Calculated properties

Within PBEsol, monolayer NbOBr2 (NbOI2 type) (+2% strain along the halogen-bridge axis with the chain axis fixed, relaxed starting from the polar phase) (remark: not checked against measurements) is found to have a lattice constant along the metal-oxygen chain axis of 3.864 Å, a lattice constant along the halogen-bridged axis of 7.105 Å, a thickness between its outer atomic planes of 4.14 Å, a metal dimerization (long minus short metal-metal distance across the halogen bridges) of 1.019 Å, an in-plane 2D polarization of 118 pC/m and an effective charge of a metal atom over its polar displacement of 10.2 e.
a single layer of NbOI2-structured TaOClBr with Cl and Br alternating on the bridging sites and the metal atoms paired across Cl (polar initial guess, then relaxed) was studied in r2SCAN (remark: not checked against measurements; it has no polar well; another form is lower than the polar one), where its lattice constant along the metal-oxygen chain axis equals 3.841 Å, its lattice constant along the halogen-bridged axis equals 6.847 Å, its thickness between its outer atomic planes equals 3.93 Å and its metal dimerization (long minus short metal-metal distance across the halogen bridges) equals 1.044 Å.
Within PBEsol, an NbOI2-type monolayer of NbOCl2 (at -1% biaxial strain, relaxed from a polar start) (remark: not checked against measurements) is found to have a lattice constant along the metal-oxygen chain axis of 3.830 Å, a lattice constant along the halogen-bridged axis of 6.584 Å, a thickness between its outer atomic planes of 3.88 Å, a metal dimerization (long minus short metal-metal distance across the halogen bridges) of 0.766 Å, an in-plane 2D polarization of 102 pC/m and an effective charge of a metal atom over its polar displacement of 10.6 e.